Computed values

When ZrGe2O6 in C2 is calculated with r²SCAN, the volumetric mass density is 3.76 g/cm3, the E_hull (compound itself excluded from the hull) is 162 meV atom⁻¹ and the cohesion energy is 5.70 eV atom⁻¹.